ordered In0.5Ga0.5F3 (space group P-31c) / r2SCAN meta-GGA / shortest Ga–F distance: 1.89 angstrom / shortest In–F distance: 2.08 angstrom
chromium manganese carbide (Cr2MnC) (space group Cmcm) / r2SCAN meta-GGA / shortest Cr–C distance: 2.07 angstrom / shortest Mn–C distance: 2.13 angstrom